First-principles data

crystal, space group, system, theory, result, measured
CsIn3, I-4m2, -0.5% uniaxial deformation along [001], LDA, computed electronic band gap 0.00 eV, -
NaInAs, C2/m, -, r2SCAN, me* 0.12 mₑ, -
Nb2WMo, P4/mmm, -, TASK, computed electronic band gap 0.00 eV, -
tetragonal Mo2N, -, +0.8% uniaxial deformation along [110], LDA, computed electronic band gap 0.00 eV, "unstrained Mo2N (phase not stated): band gap = 0 eV (a metal, no gap)"